DFT results

r2SCAN+D4 predicts that a (110)-oriented B2 muriate of potash surface in Pm-3m, no. 221 (10.6 Å film) has a theoretical lowest direct band-gap energy E_dir of 5.094 eV. Experimentally, bulk KCl (rock-salt, Fm-3m) has a band gap of 8.5 eV (approximate).
DFT (PBE) gives orthorhombic intermetallic Zr3Ti in Imm2, no. 44 a theoretical band gap Eg of 0.00 eV. In the lab, Ti0.25Zr0.75 (alloy, α (hcp), P63/mmc) shows a band gap of 0 eV (a metal, no gap).
PBE+D3(BJ) gives Au2Hg6SO3 in Pmm2 (remark: doubtful: the cell and its end members may not have kept one structure) a mixing enthalpy with respect to Pmma AuHg3O2 and Pmma AuHg3S2 of 29.26 meV/atom.
PBEsol+D3 gives a Cd dopant on an Al site (CdAl) (site 3 of 3) in trigonal lutetium aluminum nitride LuAl3N4 in P3m1, no. 156 (8.33% Cd) (remark: doubtful) a theoretical maximum gap around the Fermi energy of 2.372 eV.
GFN1-xTB (tight binding) predicts that SnPbSi2Ge4 in Fmm2 has a G_Hill of 24.19 GPa, a polycrystalline Young's modulus (Hill) of 64.61 GPa and an ω_max(Γ) of the simulation cell of 325.6 cm^-1.
DFT (PBE) predicts that a (010)-oriented orthorhombic intermetallic TaMo4 surface in Fmmm, no. 69 (9.1 Å film) has an average nearest-neighbor distance ⟨dNN⟩ of 2.701 angstrom, a slab thickness between the outermost nuclei of 6.980 angstrom and a minimum nearest-neighbour distance of 2.675 angstrom.
rev-vdW-DF2 gives the neutral Pb vacancy (VPb) (site 1 of 3) in tetragonal magnesium lead oxide MgPb3O4 in P4mm, no. 99 (32-atom cell, from the pure elements) a formation energy of 4.11 eV.
r2SCAN meta-GGA gives a neutral S interstitial (S_{i}) in defect chalcopyrite zinc gallium sulfide (35-atom cell) a max. displacement of host atoms of 1.156 angstrom.
vdW-DF-C09 gives a (001)-oriented monoclinic intermetallic NiAu surface in C2/m, no. 12 (4.3 Å film) a magnetic moment per atom of 0.29 μ_B/atom.
DFT-LDA predicts that a neutral Sn vacancy in SnGe5 in P3m1 (24-atom cell) has a density of states N(E) averaged over approximately EF ± 0.4 eV of 0.240 states/eV per atom.
PW91 predicts that the (001) surface of rock-salt MgS in Fm-3m (13.1 Å film) has an E_vac − E_VBM of 5.58 eV.
DFT (PBE) gives a (100)-oriented orthorhombic Ni2GeSi surface in Pmn21, no. 31 (8.5 Å film) an average nearest-neighbor distance ⟨dNN⟩ of 2.295 angstrom, a slab thickness between the outermost nuclei of 6.891 angstrom and a minimum nearest-neighbour distance of 2.244 angstrom.
DFT (PBE) gives a (001)-oriented theta-aluminum(III) oxide surface (5.5 Å film) a theoretical band gap Eg of 3.05 eV. As measured, bulk Al2O3 (θ, C2/m) has a band gap of 7.4 eV.
DFT (PBEsol) predicts that monoclinic intermetallic Cu3Al in P21/m, no. 11 has a density of states N(E) averaged over approximately EF ± 0.4 eV of 0.279 states/eV per atom.
r2SCAN+rVV10 gives orthorhombic intermetallic Cu3Sn in Pmmn, no. 59 (remark: doubtful: it includes the strain energy of another functional's geometry) an E_f of 0.02 eV atom⁻¹. Experiment gives it a formation enthalpy of -32.8 kJ/mol (orthorhombic Cu3Ti type).
RPBE predicts that orthorhombic intermetallic ZnAl2 in Immm, no. 71 has a density of states N(E) averaged over approximately EF ± 0.4 eV of 0.346 states/eV per atom.
SevenNet-0+D3(BJ) (machine-learned potential) gives MgSiN2 in P3m1 a V/N of 10.9 Å³/atom.
DFT (PBEsol) gives a (11-20)-oriented rhombohedral Ti2CN surface in R-3m, no. 166 (4.5 Å film) a specific surface energy of 3.64 J/m^2.
DFT (PBE) gives In2Al2P3As in Cm a unit cell dimension a of 7.072 angstrom, a lattice parameter b of 4.085 angstrom, a c-axis length of 13.62 angstrom, a volumetric mass density of 3.870 g/cm^3, an average nearest-neighbor distance ⟨dNN⟩ of 2.461 angstrom and an average distance between Al and its 4 nearest neighbours of 2.442 angstrom.
SevenNet-l3i5 (machine-learned potential) predicts that a neutral P-on-Al antisite (next to 4 As) in Al3InPAs3 in Amm2 (32-atom cell, from the pure elements) has a formation energy of 1.87 eV.
PET-OMat-S (machine-learned potential) gives substitutional Zn (ZnAu) in tetragonal Au (gold) in I4/mmm, no. 139 (under +1.6% of biaxial strain in the (001) plane, 1 in 27) a substitution energy E_sub of -0.65 eV.
PBE+D3(BJ) predicts that the neutral In vacancy (VIn) in tetragonal indium aluminum arsenide In2AlAs3 in I-4m2, no. 119 (30-atom cell) has a net spin magnetic moment per cell of 1.026 μB and a maximum spin magnetic moment on a single atom of 0.168 μB.
r2SCAN+D3(BJ) predicts that rhombohedral CdCl2 (cadmium dichloride) in R-3m, no. 166 has a unit cell dimension a of 3.842 angstrom, a c-axis length of 17.38 angstrom, a volumetric mass density of 4.111 g/cm^3, an average nearest-neighbor distance ⟨dNN⟩ of 2.642 angstrom and an average layer spacing d_avg of 5.792 angstrom. Experiment gives CdCl2 (R-3m) a = 3.85, c = 17.46 Å (CdCl2 type) and a density of 4.047 g/cm³ (C19).
DFT (PBEsol) predicts that the (100) surface of Pb3STe2 in I4/mmm (11.1 Å film) (remark: doubtful) has a specific surface energy of 0.32 J/m^2.